We ran GGA-PBE on L10 CuNi(110) (slab thickness = 3.5 Å) and found that its surface energy is 2.19 J/m2.
We ran non-SCC DFTB+LJ (tight binding) on a nanosheet of 3R-moly disulfide (R3m, No. 160) (layer count 2) and found that its calculated smallest direct gap is 2.200 eV.
We ran GFN1-xTB (tight binding) on neutral C on the Si site in 3C-carborundum (F-43m, No. 216) (54-atom host supercell) and found that its calculated widest gap near the Fermi level is 1.917 eV and its calculated gap between filled and empty levels is 1.917 eV. Experiment gives undoped SiC (β (cubic, diamond-type), F-43m) a band gap of 2.2 eV.
When a Pb-for-Al substitution in ordered Ga0.5Al0.5N (R3m, No. 160) (1 in every 7 substituted) is calculated with GGA-PBEsol, the net spin moment of the cell is 0.926 μB and the largest spin moment on one atom is 0.137 μB.